We ran PBE0@PBE on BaSeS (Cc) and found that its theoretical widest DOS gap near the Fermi level EF is 2.722 eV and its theoretical E_gap (HOMO-LUMO) is 2.722 eV.

When As substituting for O (next to 2 Ga) in InGaO3 (Cm) (1 in 18) is calculated with DFT-PBE, the theoretical widest DOS gap near the Fermi level EF is 0.314 eV and the theoretical E_gap (HOMO-LUMO) is 0.000 eV. When undoped InGaO3 (β-Ga2O3 type, C2/m) is measured, the band gap is 3.3 eV (approximate).